Calculated properties

HSE06 hybrid DFT predicts that Ga3PSe3 (R3m) has a complexity factor of the electrons in HSE06 of 1.2, an electron mass in HSE06, in the lightest direction of 0.19 mₑ, an electron mass in HSE06, in the heaviest direction of 0.29 mₑ, a least vertical distance from the electrons' band to the next, near its edge, in HSE06 of 0.04 eV, an assured complexity factor of the electrons in HSE06 of 1.1 and an assured density-of-states mass of the electrons in HSE06 of 0.25 mₑ.